Simulation summary

According to PBE0@PBE, the (001) surface of YNbO₄ (yttrium niobate) (P2/c) (10.5 Å film) has an IP of 8.79 eV.
At the r2SCAN+rVV10 level, a neutral Cu interstitial in rhombohedral lanthanum oxyfluoride (24-atom cell, from the pure elements) shows a ΔE_f of 4.39 eV.
According to PET-OMAD-S (machine-learned potential), Al₂Zr₃Hf₃N₂ (Amm2) has a compression modulus of 132 GPa.
At the PBEsol level, a neutral vacant Hf site (site 2 of 2) in ZrHf₃O₈ (Pmm2) (24-atom cell, from the pure elements) shows a ΔE_f of 17.11 eV.
According to LDA, rammelsbergite (nickel diarsenide) (Pnnm) (remark: doubtful: it includes the strain energy of another functional's geometry) has an E_f of -0.31 eV atom⁻¹.
At the rVV10 level, the (010) surface of α-zirconium monosilicide (5.7 Å film) (remark: doubtful: it includes the strain energy of another functional's geometry) shows a specific surface energy of 1.91 J/m².
According to PBEsol, a neutral vacant Zr site (site 1 of 2) in Zr₃HfO₈ (I4̄2m) (24-atom cell) has an average outward breathing displacement of the defect's nearest neighbours of 0.223 Å and a maximum host-atom displacement of 0.292 Å.
According to PBEsol, the (110) surface of TiVMnFe (P4mm) (4.1 Å film) (remark: doubtful) has an average nearest-neighbor distance of 2.281 Å, an extent of the slab's atomic coordinates along the surface normal of 2.179 Å and a minimum nearest-neighbour distance of 2.232 Å.
At the HSE06@PBE level, the (0001) surface of alpha-gallium oxide (R3̄c) (6.8 Å film) shows an EA of 3.89 eV. Measurements on Ga2O3 (β) find an electron affinity of 4 eV (bulk).
At the r2SCAN level, NbTaN₂ (Pc) shows a transverse acoustic velocity v_T in polycrystalline form of 4.714 km s⁻¹ and an elastic Debye temperature θ_D of 700.6 K.
According to PET-OMat-S (machine-learned potential), the (100) surface of Ge₃C (P4̄m2) (9.1 Å film) has a specific surface energy of 0.79 J/m².
According to PET-OMat-S (machine-learned potential), GaB₅As₆ (Cm) has an E_f of 0.06 eV atom⁻¹.